LaAu2Al [R-3m]
functional: r2SCAN meta-GGA
La 5d orbital occupancy per atom: 2.0
mean energy of the filled lanthanum 5d states measured from the Fermi level: -2.51 eV
La 4f orbital occupancy per atom: 0.2
mean energy of the filled lanthanum 4f states measured from the Fermi level: -2.06 eV
Au 5d orbital occupancy per atom: 9.6
mean energy of the filled gold 5d states measured from the Fermi level: -5.16 eV